Within r2SCAN meta-GGA, Sb3AsS6 (P21/m) is found to have a r2SCAN gap without the coupling of 0.46 eV.
Within r2SCAN meta-GGA, K2HgNp3O12 (C2/m) is found to have a nearest neighbours (Np–O) of 1.80 Å, a nearest neighbours (Hg–O) of 2.00 Å and a nearest neighbours (K–O) of 2.82 Å.
C20H26Cl6N6O4Pu (P-1, no. 2) was studied in r2SCAN+rVV10 shifted to the HSE06 gap, where its refractive index at 589 nm (at 15° from a) equals 1.60, its refractive index at 589 nm (at 34° from b) equals 1.78 and its refractive index at 589 nm (at 50° from c) equals 1.96.
Ca8ZnSn2 (C2/m, no. 12) was studied in r2SCAN meta-GGA (remark: metallic, and in good metals electrons carry most of the heat), where its bulk over shear modulus equals 1.75, its longitudinal sound speed equals 4.01 km/s, its transverse sound speed equals 2.28 km/s, its mean sound speed equals 2.54 km/s, its Debye temperature equals 236 K and its minimum lattice thermal conductivity equals 0.47 W/(m K).